Simulation summary

Ag1 Hf2 Ti1 (P4/mmm, no. 123)
functional: GGA-PBEsol
direction-averaged ρλ: 14.86 10⁻¹⁶ Ω m²
basal-plane ρλ: 12.29 10⁻¹⁶ Ω m²
(ρλ)_c: 25.56 10⁻¹⁶ Ω m²
Poisson's ratio from the Hill-averaged bulk and shear moduli: 0.316
longitudinal sound velocity v_l (polycrystalline): 4.107 km/s
transverse elastic wave velocity in the polycrystal: 2.132 km/s

HfRuPdGa (I-4m2)
functional: GGA-PBEsol
direction-averaged ρλ: 15.69 10⁻¹⁶ Ω m²
basal-plane ρλ: 93.98 10⁻¹⁶ Ω m²
(ρλ)_c: 5.884 10⁻¹⁶ Ω m²
Poisson's ratio from the Hill-averaged bulk and shear moduli: 0.334
longitudinal sound velocity v_l (polycrystalline): 4.892 km/s
transverse elastic wave velocity in the polycrystal: 2.441 km/s